Simulation summary

Compound	Symmetry	Case	Method	Remark	Result
monoclinic YB2 (yttrium diboride)	C2/m, no. 12	same cell size and shape as YC2	LDA	-	DOS within ~0.2 eV of E_F 0.352 states/eV per atom
hexagonal MgTi2C	P63/mmc, no. 194	-	r2SCAN	-	DOS within ~0.2 eV of E_F 0.678 states/eV per atom
Ti4Ga3Hg	I4/mmm	-	PBEsol	-	DOS within ~0.2 eV of E_F 0.761 states/eV per atom; arithmetic mean of the Voigt and Reuss shear moduli 68.06 GPa; Hill Young's modulus E_H 173.7 GPa; C11 201.7 GPa; C12 78.83 GPa; C13 103.6 GPa
monoclinic MoIrCuAl3	P2/m, no. 10	-	r2SCAN	-	DOS within ~0.2 eV of E_F 0.534 states/eV per atom; ħω_p (directional average) 4.154 eV; bulk resistivity × MFP, directional mean 14.90 10⁻¹⁶ Ω m²
tetragonal WMoN	P4/nmm, no. 129	-	r2SCAN	-	DOS within ~0.2 eV of E_F 0.391 states/eV per atom; ħω_p (directional average) 6.668 eV; ħω_p,ab 7.831 eV; c-axis Drude plasma frequency 3.276 eV; bulk resistivity × MFP, directional mean 8.282 10⁻¹⁶ Ω m²; in-plane ρ_0 × λ (⊥ c) 6.094 10⁻¹⁶ Ω m²
hexagonal BaPt3Ag2	P6/mmm, no. 191	-	HSEsol	-	DOS within ~0.2 eV of E_F 0.245 states/eV per atom
D022 TaPt3	-	same cell size and shape as VPt3	PBEsol	-	DOS within ~0.2 eV of E_F 0.374 states/eV per atom; Fermi velocity averaged over the Fermi surface 5.546 10⁵ m/s
cubic MgHfZn2	Fm-3m, no. 225	-	BEEF-vdW	-	DOS within ~0.2 eV of E_F 0.307 states/eV per atom; Fermi velocity averaged over the Fermi surface 5.612 10⁵ m/s; ħω_p (directional average) 4.158 eV; bulk resistivity × MFP, directional mean 18.82 10⁻¹⁶ Ω m²
tetragonal CdPbAs2	P-4m2, no. 115	-	HSE06	-	DOS within ~0.2 eV of E_F 0.069 states/eV per atom
tetragonal NbNiSi2	P4/nmm, no. 129	-	PBEsol+SOC	-	DOS within ~0.2 eV of E_F 0.698 states/eV per atom; max. atomic spin moment m_s 0.137 μB; max. abs. orbital moment on a single atom 0.013 μB
rhombohedral GeSi8C	R3m, no. 160	-	r2SCAN+SOC	-	DOS within ~0.2 eV of E_F 0.035 states/eV per atom
tetragonal Mo6IrCu	P4/mmm, no. 123	-	HSEsol	-	DOS within ~0.2 eV of E_F 0.625 states/eV per atom
W2MoGeC4	P3m1	-	PBEsol	-	DOS within ~0.2 eV of E_F 0.499 states/eV per atom
Nb3B4	Immm	+1.5% shear strain between [010] and [001]	LDA	-	DOS within ~0.2 eV of E_F 0.304 states/eV per atom
cubic TaGe	P213, no. 198	-	HSE06	-	DOS within ~0.2 eV of E_F 0.271 states/eV per atom
monoclinic TaMo5	P2/m, no. 10	uniaxial strain ε = +2% along [100]	AM05	-	DOS within ~0.2 eV of E_F 0.513 states/eV per atom
cubic Ag2SnH6	Fm-3m, no. 225	-	r2SCAN+SOC	-	DOS within ~0.2 eV of E_F 0.041 states/eV per atom
Pt3Al	Pm-3m	-2.25% uniaxial strain along [111]	PBEsol	-	DOS within ~0.2 eV of E_F 0.641 states/eV per atom; Fermi velocity averaged over the Fermi surface 3.895 10⁵ m/s; strain energy per atom 7.979 meV per atom; stress along the uniaxial loading direction (positive for tension) -7.872 GPa
tetragonal BaNiSnGe2	I4mm, no. 107	-	PBEsol	-	DOS within ~0.2 eV of E_F 0.392 states/eV per atom; arithmetic mean of the Voigt and Reuss shear moduli 41.22 GPa; Hill Young's modulus E_H 104.4 GPa; C11 121.5 GPa; C12 53.33 GPa; C13 50.13 GPa
tetragonal ZrAl2Ga	P4/mmm, no. 123	same cell size and shape as ZrZn2Ga	HSE12s	-	DOS within ~0.2 eV of E_F 0.399 states/eV per atom; Fermi velocity averaged over the Fermi surface 7.746 10⁵ m/s
Ca2Cu3Sn	R-3m	-	optB88-vdW	-	DOS within ~0.2 eV of E_F 0.468 states/eV per atom
tetragonal HfNb2N	P4/nmm, no. 129	biaxially strained by +3% in the (001) plane, cell otherwise fixed	r2SCAN+SOC	doubtful: the average over energy may be far from the value at the Fermi level itself, and can even change the other way	DOS within ~0.2 eV of E_F 0.685 states/eV per atom
orthorhombic ordered ScAs0.25Sb0.75	Cmmm, no. 65	-	LDA	-	DOS within ~0.2 eV of E_F 0.186 states/eV per atom
tetragonal WRu4Al3	I4/mmm, no. 139	uniaxial strain ε = -2.25% along [100]	r2SCAN	-	DOS within ~0.2 eV of E_F 0.288 states/eV per atom; stress along the uniaxial loading direction (positive for tension) -8.142 GPa
Ga2InNSb2	Imm2	-	HSE06	-	DOS within ~0.2 eV of E_F 0.034 states/eV per atom; arithmetic mean of the Voigt and Reuss shear moduli 38.17 GPa; Hill Young's modulus E_H 96.89 GPa; ν (Hill average) 0.269; v_L (polycrystal) 4.468 km/s; transverse sound velocity v_t of the polycrystalline aggregate 2.511 km/s
hexagonal V6Ge2P	P-62m, no. 189	-	HSE06	-	DOS within ~0.2 eV of E_F 0.726 states/eV per atom
cubic ScZrRuIr	F-43m, no. 216	-	PBEsol	-	DOS within ~0.2 eV of E_F 0.258 states/eV per atom
orthorhombic Ir2RhPt	Pmm2, no. 25	-	WC	-	DOS within ~0.2 eV of E_F 1.077 states/eV per atom; Fermi velocity averaged over the Fermi surface 4.424 10⁵ m/s
Hf5ZrGa2N2	Amm2	-	r2SCAN	-	DOS within ~0.2 eV of E_F 0.471 states/eV per atom
orthorhombic WCuAl	Imma, no. 74	-	HISS	-	DOS within ~0.2 eV of E_F 0.197 states/eV per atom
cubic Hf2RuCu	Fm-3m, no. 225	uniaxial strain ε = -0.8% along [110]	MS-PBEl	-	DOS within ~0.2 eV of E_F 0.685 states/eV per atom; Fermi velocity averaged over the Fermi surface 3.770 10⁵ m/s
orthorhombic ordered Ba0.25Sr0.75Si0.25Ge0.75	Pmm2, no. 25	-	HSE06	-	DOS within ~0.2 eV of E_F 0.245 states/eV per atom